| Formula | Space group | Method | Result |
|---|---|---|---|
| Tl₄WF₇ | C2/m | r²SCAN+U | electron effective mass m* 0.82 m_e |
| LaMg2PtAu | I4mm | r2SCAN meta-GGA | main component Vzz of the EFG tensor at La 7.22 ×10²¹ V/m²; asymmetry parameter of the electric field gradient at La 0.00; magnitude of the La quadrupole coupling constant 36.0 MHz; highest La NQR frequency 7.71 MHz; main component Vzz of the EFG tensor at Mg 0.54 ×10²¹ V/m²; asymmetry parameter of the electric field gradient at Mg 0.65 |